Simulation summary

r2SCAN gives rhombohedral lithium magnesium silicide Li₂Mg₃Si₂ (R3m) a density of 1.86 g/cm³, a decomposition energy ΔEd (compound minus competing phases) of 6 meV/atom and a cohesive energy Ec of 2.75 eV/atom. r2SCAN gives hexagonal magnesium hafnium aluminum boride Mg₆HfAlB₄ (P6̄m2) a solar-weighted absorptance of a planar surface of 20 %, a Q_LSP (−ε′/ε″) at 532 nm of 1.41, a reflectance at 532 nm of 76 % and a daylight transmittance at a film thickness of 10 nm of 28 %.